Simulation summary

Task: estimate the r2SCAN with HSE06 band edges result for an As-for-Si substitution (AsSi) in beta-SiC (μ_i = μ_i(pure element) for every species) (remark: not checked against measurements).
Answer: formation energy with Fermi level in mid gap 1.77 eV and most stable charge with Fermi level in mid gap 1 e

Task: estimate the rev-vdW-DF2 result for the reaction CHNH* → HCN* + H* on Al-terminated γ-TiAl(110) (remark: not checked against measurements).
Answer: reaction energy (each species adsorbed separately) -0.81 eV

Q: What does ωB97M-V//ωB97X-D3(BJ) give for gaseous WO(NMe2)2 (name: bis(dimethylamido)oxotungsten)?
A: The W 5d share of the extra electron's orbital in the relaxed anion is 59 %, the W 6s share of the extra electron's orbital in the relaxed anion is 35 % and the root-mean-square radius of the extra electron's orbital in the relaxed anion is 1.8 Å.

Q: What does DFT (r2SCAN) give for a Ga atom (bonded to 4 O; 3.24 Å from the defect) at interstitial H (charge -1; as H on metal; nearest metals In at 1.9 Å, In at 2.0 Å, In at 2.2 Å, Zn at 2.9 Å and Ga at 3.2 Å) in amorphous In-Ga-Zn oxide (In:Ga:Zn = 2:2:1) (remark: such values missed their lab check; a learned potential made the glass; usually not the lowest form at this charge)?
A: The quadrupole coupling C_Q of ⁷¹Ga is 16.2 MHz and the field-gradient asymmetry η is 0.20.

Task: estimate the HSE06 ΔSCF on r2SCAN+rVV10 geometries result for a surface N atom (bonded to 3 Al, and to Al of the adsorbate; level with the adsorbate-free surface's top heavy atom; one of 2 alike) beside intact adsorbed AlCl3 on clean AlN(10-10) surface (θ = 1.08 nm⁻²) (remark: its lab check passed, but had no case like this; at best metastable, as a reacted form is lower).
Answer: core-level N 1s binding energy (from the vacuum level of the adsorbate-free surface, calibrated to one measured line) 401.34 eV and core-level N 1s binding-energy shift (relative to the substrate's own line) 0.22 eV

Q: What does DFT-PBEsol give for a 6-atom Rh cluster on bare cubic TaN(100), distorted (lowest flat-lying form) (remark: a soft, vacancy-free slab, unlike the real crystal)?
A: The shortest Rh-Rh distance within the cluster is 2.56 Å, the shortest distance to a surface N atom is 2.02 Å, the net Bader charge on the cluster is -2.31 e, the net Hirshfeld spin moment on the cluster is 0.0 μB and the adhesion energy against the free cluster frozen in this shape (positive if bound) is 17.92 eV.

Q: What does DD-RSH-CAM give for a C-for-N substitution (CN) in Si2ON2 [Cmc2_1] (remark: this method missed its lab check on levels)?
A: The zero phonon line (electron capture at charge 0) is 4.29 eV, the relaxation energy (electron capture at charge 0) is 1.11 eV, the mean phonon energy (electron capture at charge 0) is 102 meV, the lower bound on the Huang Rhys factor (electron capture at charge 0) is 10.9, the classical barrier to nonradiative capture (electron capture at charge 0) is 2.28 eV and the emission peak if radiative (electron capture at charge 0) is 3.18 eV.

Task: estimate the LAK result for NiPdAs [P-62m] (DFT-r2SCAN optimised crystal structure).
Answer: product ρλ of resistivity and mean free path (constant mean free path, along a) 14.3 ×10⁻¹⁶ Ω m², product ρλ of resistivity and mean free path (constant mean free path, along c) 11.6 ×10⁻¹⁶ Ω m² and product ρλ of resistivity and mean free path (constant mean free path, from the conductivity's mean over directions) 13.2 ×10⁻¹⁶ Ω m²